Crystal, System, Method, Remark, ⁷¹Ga QCC (C_Q) [MHz], Electric field gradient asymmetry parameter
"gallium zinc oxide (amorphous, 2 Ga per 1 Zn)", "Ga atom (bonded to 4 O at 1.80 to 1.88 Å) (the higher in coupling of 2 such), quenched structure 4, no defects", r²SCAN, such values missed their lab check; a learned potential made the glass, 11.9, 0.33
"gallium zinc oxide (amorphous, 5 Ga per 1 Zn)", "Ga atom (bonded to 4 O at 1.81 to 1.90 Å), quenched structure 4, no defects", r²SCAN, such values missed their lab check; a learned potential made the glass, -19.1, 0.44